Relaxed structures from a DFT study of the reaction SiH3CH3* → SiH2CH3* + H* on Si-terminated CoSi2(111) precovered with 3.6 CO per nm²

They can include metastable forms and reference structures, such as a clean host or a free molecule. Learned potentials proposed many of the starting structures, and made any amorphous part.

A slab (C4Co36O4Si72), relaxed in rev-vdW-DF2 with the first 54 atoms held:
116
Lattice="11.3475 0 0 -5.6737 9.8272 0 0 0 30" pbc="T T F"
Si 0 2.184 6
Si 3.783 2.184 6
Si 7.565 2.184 6
Si -1.891 5.46 6
Si 1.891 5.46 6
Si 5.674 5.46 6
Si -3.782 8.735 6
Si 0 8.735 6
Si 3.783 8.735 6
Co 1.891 1.092 6.772
Co 5.674 1.092 6.772
Co 9.456 1.092 6.772
Co 0 4.368 6.772
Co 3.783 4.368 6.772
Co 7.565 4.368 6.772
Co -1.891 7.643 6.772
Co 1.891 7.643 6.772
Co 5.674 7.643 6.772
Si 0 0 7.544
Si 3.783 0 7.544
Si 7.565 0 7.544
Si -1.891 3.276 7.544
Si 1.891 3.276 7.544
Si 5.674 3.276 7.544
Si -3.783 6.552 7.544
Si 0 6.552 7.544
Si 3.783 6.552 7.544
Si 1.891 1.092 9.088
Si 5.674 1.092 9.088
Si 9.456 1.092 9.088
Si 0 4.368 9.088
Si 3.783 4.368 9.088
Si 7.565 4.368 9.088
Si -1.891 7.643 9.088
Si 1.891 7.643 9.088
Si 5.674 7.643 9.088
Co 0 0 9.861
Co 3.783 0 9.861
Co 7.565 0 9.861
Co -1.891 3.276 9.861
Co 1.891 3.276 9.861
Co 5.674 3.276 9.861
Co -3.783 6.552 9.861
Co 0 6.552 9.861
Co 3.783 6.552 9.861
Si 0 2.184 10.633
Si 3.783 2.184 10.633
Si 7.565 2.184 10.633
Si -1.891 5.46 10.633
Si 1.891 5.46 10.633
Si 5.674 5.46 10.633
Si -3.782 8.735 10.633
Si 0 8.735 10.633
Si 3.783 8.735 10.633
Si 7.539 0.015 12.173
Si -1.903 3.297 12.161
Si 1.863 3.292 12.182
Si 5.677 3.274 12.167
Si -0.025 6.551 12.161
Si 3.784 6.573 12.177
Si 7.551 6.559 12.15
Si -1.888 9.825 12.167
Si 5.657 9.815 12.178
Co -0.034 2.179 12.949
Co 3.772 2.19 12.91
Co 1.879 5.492 12.949
Co 5.682 5.457 12.948
Co -3.777 8.729 12.948
Co 7.573 2.202 12.997
Co -1.925 5.479 12.992
Co -0.012 8.72 12.997
Co 3.749 8.755 13.001
Si 1.878 1.099 13.676
Si 5.655 1.103 13.693
Si 9.441 1.104 13.748
Si -0.013 4.375 13.685
Si 3.77 4.376 13.676
Si 7.548 4.379 13.724
Si 5.664 7.649 13.694
Si -1.909 7.652 13.724
Si 1.874 7.651 13.748
Si -0.017 2.17 15.231
Si 3.735 2.211 15.172
Si 5.674 5.43 15.221
Si 1.895 5.482 15.231
Si -3.757 8.75 15.221
Si 7.549 2.24 15.279
Si -1.958 5.499 15.266
Si -0.057 8.722 15.279
Si 3.749 8.755 15.292
Co 1.866 1.103 16.001
Co 5.646 1.109 16.006
Co -0.023 4.381 15.992
Co 3.76 4.384 16.002
Co 5.653 7.655 16.006
Co 9.429 1.104 16.363
Co 7.545 4.378 16.373
Co -1.91 7.656 16.372
Co 1.867 7.661 16.363
Si 7.451 0.066 16.619
Si -1.819 3.336 16.631
Si 1.88 3.283 16.641
Si -0.016 6.458 16.632
Si 7.452 6.617 16.648
Si 3.748 0.135 16.669
Si 5.54 3.238 16.669
Si 3.853 6.504 16.652
Si -5.598 9.79 16.652
C 9.451 1.065 18.11
C 7.523 4.334 18.118
C -1.883 7.698 18.117
C 1.914 7.662 18.11
O 9.454 1.046 19.272
O 7.52 4.311 19.28
O -1.866 7.713 19.279
O 1.933 7.669 19.272
